[PBEsol + Landauer transport] asymmetric coincidence-site-lattice GB in bcc W, Σ = 75, 52.2°, (3 -4 0)/(2 -11 10), with O interstitial, site ranked 61 of 117 from the most stable by a learned potential, 0.66 solute atoms per nm² (remark: the same calculation in r2SCAN missed its lab check on pure metals' clean boundaries): specific resistance added to the clean boundary's = 0.008 fΩ m², specific resistance = 1.48 fΩ m², mean electron reflection probability (incident from the (3 -4 0) grain) = 56.7 %, mean electron reflection probability (incident from the (2 -11 10) grain) = 57.3 %, Landauer conductance per area = 0.3840 ×10¹⁵ S/m²